Calculated properties

Formula, Symmetry, Case, Functional, Result, measured
RuVCa₂O₆, P2₁/c, -, PBE+U, lattice constant a 5.399 Å; lattice constant b 5.552 Å; lattice constant c 9.309 Å; β of the conventional cell 125.1 °, -
Au₇InO₄, C2/m, -, GGA-PBE, lattice constant a 7.095 Å; lattice constant b 6.611 Å; lattice constant c 9.963 Å; density 11.19 g/cm³; mean distance to the nearest neighbour 2.093 Å; β of the conventional cell 98.46 °, -
Lu₂La₂N₃F₃, Pm, +2% (001) biaxial strain, r²SCAN, lattice constant a 6.176 Å; lattice constant b 3.781 Å; lattice constant c 6.894 Å; density 7.502 g/cm³; mean distance to the nearest neighbour 2.315 Å; shortest distance from La to its first shell of neighbours 2.329 Å, -
NbYO₄, P-4m2, at 12 GPa, GGA-PBEsol, lattice constant a 3.503 Å; lattice constant c 5.201 Å; density 6.398 g/cm³; mean distance to the nearest neighbour 2.081 Å; shortest distance from O to its first shell of neighbours 2.012 Å; longest distance from O to its first shell of neighbours 2.503 Å, NbYO4 (C2/c) at ambient pressure: density = 5.52 g/cm³
Ni₄Ca₃As₄, I-43m, -, GGA-PBE, lattice constant a 7.365 Å, -
NiCoSi₄, P4/mmm, -1.2% (001) biaxial strain, GGA-PBE, lattice constant a 3.755 Å; lattice constant c 5.468 Å; density 4.952 g/cm³; mean distance to the nearest neighbour 2.313 Å; shortest distance from Si to its first shell of neighbours 2.308 Å; longest distance from Si to its first shell of neighbours 2.785 Å, -
GaAl₂InSe₆, -, 2D sheet, GGA-PBE, lattice constant a 3.810 Å; lattice constant b 7.356 Å; mean distance to the nearest neighbour 2.456 Å; height between the outermost atoms 6.253 Å; shortest distance from In to its first shell of neighbours 2.680 Å; longest distance from In to its first shell of neighbours 2.741 Å, -
AgSeVO₅, Pbcm, +1.5% (100) biaxial strain, GGA-PBEsol, lattice constant a 3.871 Å; lattice constant b 20.67 Å; lattice constant c 5.334 Å; density 4.946 g/cm³; mean distance to the nearest neighbour 1.781 Å; shortest distance from V to its first shell of neighbours 1.623 Å, -
Ni₄PdCoFe₂, Pmmm, -, GGA-PBEsol, lattice constant a 3.526 Å; lattice constant b 3.605 Å; lattice constant c 7.052 Å; density 9.483 g/cm³; mean distance to the nearest neighbour 2.469 Å; shortest distance from Ni to its first shell of neighbours 2.451 Å, -
Hg₂Cd₂STe₃, Pm, +1.2% (100) biaxial strain, GGA-PBEsol, lattice constant a 6.208 Å; lattice constant b 4.549 Å; lattice constant c 9.128 Å; density 6.705 g/cm³; mean distance to the nearest neighbour 2.685 Å; shortest distance from Hg to its first shell of neighbours 2.573 Å, -
In3GaP2As2, Amm2, at 0.5 GPa, GGA-PBEsol, lattice constant a 4.150 Å; lattice constant b 8.274 Å; lattice constant c 11.73 Å; density 5.161 g/cm³; mean distance to the nearest neighbour 2.489 Å; shortest distance from P to its first shell of neighbours 2.398 Å, -
MoCrSi2, P21, -, GGA-PBEsol, lattice constant a 4.701 Å; lattice constant b 4.722 Å; lattice constant c 4.706 Å; density 6.490 g/cm³; mean distance to the nearest neighbour 2.363 Å; β of the conventional cell 90.75 °, -